Calculations on the Hf monomer at an A step (square microfacet) on Ir(111) with transition-state theory on r2SCAN+rVV10 (remark: this method missed its lab check on barriers) yield a ledge-diffusion hop rate per path along the step bottom at 25 °C of 9.2 s⁻¹, a ledge-diffusion hop rate per path along the step bottom at 100 °C of 1800 s⁻¹, a ledge-diffusion hop rate per path along the step bottom at 250 °C of 760000 s⁻¹ and a ledge-diffusion hop rate per path along the step bottom at 400 °C of 2.1e+07 s⁻¹.